Compound, Symmetry, Case, Method, Result
Sr2AuP, R-3m, -, PET-OMat-S (machine-learned potential), volume 32.0 Å³ per atom
Ga5P2As2Sb, R3m, +1% biaxial strain in the (10-10) plane, AM05, computed band gap 0.00 eV
antifluorite dimagnesium carbide, -, -, DFT (PBEsol), lowest optical phonon at the zone centre (negative if imaginary) 373.8 cm⁻¹
Ta5W, Cmmm, -, HSE06 hybrid DFT, energy of formation -0.04 eV per atom
HfSi2O6, Cm, -, DFT-LDA, hole mass (harmonic mean over directions) 1.764 m_e
AlInGaBAs4, Pm, at 1.5 GPa, HSE06 hybrid DFT, lowest optical phonon at the zone centre (negative if imaginary) 60.65 cm⁻¹
RaSnF6, R-3, at 6 GPa, r2SCAN meta-GGA, computed band gap 6.42 eV
C2F6S, P21/m, at 3 GPa, DFT-LDA, computed band gap 4.37 eV